{"compound": "rocksalt-structured ZnO with 8.33% of its cation sites taken by Li and 8.33% by In", "system": "unstressed, disorder represented by a single Zn40Li4In4O48 quasirandom cell", "method": "r2SCAN+rVV10", "remark": "not checked against measurements", "lattice constant a [Å]": 4.279}
{"compound": "tetragonal As4BaCu8", "space_group": "#87", "method": "r²SCAN", "lattice constant a [Å]": 10.438, "lattice constant c [Å]": 3.928, "experiment": "a = 10.455, c = 3.969 Å"}
{"compound": "La3Pt4", "space_group": "R-3", "method": "r²SCAN", "lattice constant a (hexagonal axes) [Å]": 13.946, "lattice constant c (hexagonal axes) [Å]": 5.821}
{"compound": "calcium and silicon co-doped AlN, hexagonal BN-like polymorph with planarity enforced, 4.17% and 4.17% of cation sites respectively", "system": "unstressed, disorder represented by a single Al44Ca2Si2N48 quasirandom cell", "method": "LDA", "remark": "not checked against measurements", "lattice constant a [Å]": 3.297, "lattice constant c [Å]": 4.130}
{"compound": "polar orthorhombic (Pca21) ZrO2 with Y on 6.25% of the cation sites and Nb on 6.25% of the cation sites", "system": "stress-free, one quasi-random Zr28Y2Nb2O64 cell", "method": "HSE06", "remark": "not checked against measurements", "lattice constant a [Å]": 5.276, "lattice constant b [Å]": 5.065, "lattice constant c [Å]": 5.092}
{"compound": "layer-ordered wurtzite ZnO with Mg on 50% of cation sites, all in every second (0001) cation layer", "system": "fully relaxed Zn24Mg24O48 supercell", "method": "PBEsol", "remark": "not checked against measurements", "lattice constant a [Å]": 3.265, "lattice constant c [Å]": 5.123}
{"compound": "layered hexagonal (held flat) AlN", "system": "clamped to the wurtzite phase's (0001) plane at +3% biaxial strain", "method": "LDA", "remark": "not checked against measurements", "lattice constant a [Å]": 3.181, "lattice constant c [Å]": 4.213}
{"compound": "AlN (wurtzite), B content 4.17% of cation sites", "system": "(0001) film, +3% biaxial strain, one Al46B2N48 SQS", "method": "r²SCAN", "remark": "not checked against measurements", "lattice constant a [Å]": 3.179, "lattice constant c [Å]": 4.858}
{"compound": "zb-AlN supercell with Zn substituted at 12.5% of the cation positions and 4.17% of the N positions emptied to compensate", "system": "unstressed, disorder represented by a single Al42Zn6N46 quasirandom cell", "method": "r²SCAN", "remark": "not checked against measurements", "lattice constant a [Å]": 4.412}
{"compound": "rhombohedral NiTe", "space_group": "#166", "method": "r²SCAN", "remark": "without dispersion, so weakly bound layers or chains may lie too far apart", "lattice constant a (hexagonal axes) [Å]": 3.849, "lattice constant c (hexagonal axes) [Å]": 20.293}
{"compound": "tetragonal Cu2Ge2La", "space_group": "#139", "method": "r²SCAN", "lattice constant a [Å]": 4.219, "lattice constant c [Å]": 10.158, "experiment": "a = 4.265, c = 10.17 Å (CeAl2Ga2 type)"}
{"compound": "wurtzite AlN with Gd on 16.7% of the cation sites", "system": "(0001) film at -3% biaxial strain, one quasi-random Al40Gd8N48 cell", "method": "LDA", "remark": "not checked against measurements", "lattice constant a [Å]": 3.112, "lattice constant c [Å]": 5.184}